The (Te_Si–S_Si) defect complex in diamond cubic elemental silicon (space group #227) (in its lowest form at each charge) was studied in hybrid DFT (HSE06) (remark: a charge isn't stable at this strain), where its thermodynamic transition level +1/0 above the valence band edge for +2% biaxial strain on (001), in the most stable defect orientation equals 0.849 eV and its CTL (+1/0) from the valence band edge at +1% strain, [110] uniaxial loading, most favourable orientation equals 1.053 eV.